[r2SCAN+rVV10] LaCl3(10-10), top La atom (originally bonded to 8 Cl) carrying 2 HCOO (the surface has 2 Cl fewer), 1.96 nm² cell: Bader charge of the La atom = 2.20 e, summed ligand Bader charge = -1.48 e, outward displacement of the La atom = -0.07 Å, shortest bond distance from the La atom to the surface = 2.90 Å, Nb(La–surface), remaining = 6